ordered Ti₀.₅Zr₀.₅N (P4/mmm), at 2 GPa by PET-MAD-S 1.6 (machine-learned potential) → volume 11 Å³/atom
MnFe₂CoNi₈ (Pmm2), -1.2% uniaxial strain along [010] by GGA-PBE → net moment 1.3 μB/atom